DFT results

SrNiAuZn2 in Cmcm by HSE06 hybrid DFT -> E_form -0.32 eV atom⁻¹
Pd2Nb in Cmcm, orthorhombic by BEEF-vdW (remark: doubtful: it includes the strain energy of another functional's geometry) -> E_form -0.34 eV atom⁻¹
In6NP5 in Pmm2, orthorhombic by PET-OMat-S (machine-learned potential) -> E_form -0.13 eV atom⁻¹
CrNiCuS4 in I222, orthorhombic by r2SCAN meta-GGA (remark: doubtful: it includes the strain energy of another functional's geometry) -> E_form -0.49 eV atom⁻¹
TiTaN2 in P-62m, hexagonal by r2SCAN meta-GGA -> E_form -1.45 eV atom⁻¹
CaPdCuGa in R3m by HSE06 hybrid DFT (remark: doubtful: it includes the strain energy of another functional's geometry) -> E_form -0.57 eV atom⁻¹
Ti4Cu3Hg in I4/mmm by r2SCAN meta-GGA -> E_form 0.00 eV atom⁻¹
Zn4S3Te in P-4m2, tetragonal by vdW-DF2 -> E_form -0.81 eV atom⁻¹